First-principles data

La₅Te in P4/mmm; GGA-PBEsol (remark: without LO-TO splitting); maximum zone-center phonon frequency (no LO-TO splitting): 130 1/cm
CsRb₂MgBr₅ in Immm, +1.5% isotropic strain within the (100) plane; DD-r2SCANH+SOC; computed lowest direct bandgap: 6.790 eV
In₃BN₂As₂ in Cm, constrained to the Ga₃BN₂As₂ lattice; r2SCAN meta-GGA; mean NN distance: 1.900 Å; average distance from the In site to the atoms in its nearest-neighbour shell: 2.077 Å
ordered MgAl₀.₅In₁.₅Se₄ in R3̄m; GGA-PBEsol (remark: doubtful); static dielectric constant κ: 13.7
antiperovskite Ti₃InN, +4.5% [001] uniaxial strain; AM05; cell volume per atom: 14.4 Å³ per atom
ordered Hg₀.₂₅Mg₀.₇₅O in P4̄m2; GGA-PBEsol; cell volume per atom: 13.2 Å³ per atom
AlFeO₃ in Amm2; HSE06 hybrid DFT (remark: not the ground state; doubtful); GH: 49.52 GPa; E_Hill: 135.4 GPa; ν (Hill average): 0.367; speed of sound (longitudinal, polycrystalline): 7.651 km/s; shear sound speed (polycrystalline): 3.503 km/s; Debye characteristic temperature from elastic data: 532.3 K
Mg4CdZnSe6 in P2/m; HISS; computed Eg: 1.92 eV
Sc2HfAlC in P4/mmm; r2SCAN+SOC; cell volume per atom: 17.9 Å³ per atom
HfTaGa in Fmmm; HSE06 hybrid DFT; ΔEf: -0.44 eV atom⁻¹
ordered GeS₀.₅Se₀.₅ in R3̄m; PET-OMAD-S (machine-learned potential); ΔEf: -0.26 eV atom⁻¹
AgInSnO₄ in I4̄; r2SCAN+D3(BJ) (remark: doubtful: it relaxed to a cell whose proportions differ from the given one's by over 8%); lowest optical phonon frequency at Γ (imaginary shown as negative): 45.96 1/cm; average high-frequency dielectric constant: 4.300; n∞ (orientational average): 2.074
MnPd₅ in Cmmm; PET-OMat-S (machine-learned potential); ΔEf: -0.18 eV atom⁻¹
SrAlSi in I4₁md; r2SCAN meta-GGA; cell volume per atom: 24.4 Å³ per atom
Au3Cu in Pm-3m; DFT-LDA; Fermi velocity averaged over the Fermi surface: 8.191 10⁵ m/s
ScY3Ag2 in P4/mmm; HSEsol; electronic DOS in a window of about ±0.2 eV centered on the Fermi energy: 0.780 states/eV per atom